Q: What does DFT-PBEsol give for Ni at the Σ7 (321)[-111] symmetric tilt grain boundary in fcc Rh (substituting for Rh, 1.23 solute atoms per nm²) (remark: the functionals differ on the solute's moment)?
A: The magnetic moment of the Ni solute is 0.00 μB.